Task: estimate the hybrid DFT (HSE06) result for a nearest-neighbor C_Si–V_Si pair in 4H-SiC (hk configuration on Si sites, total magnetic moment 2 μ_B for q = -2 and 1 μ_B for q = -3) (remark: the spin is unsure; such energies were too low in their lab check).
Answer: vertical optical transition energy for electron ionization at q = -3 0.70 eV, vertical transition energy for radiative hole capture, initial charge state -3 2.44 eV and E_opt (vertical), hole photoionization to the valence band from charge -2 3.12 eV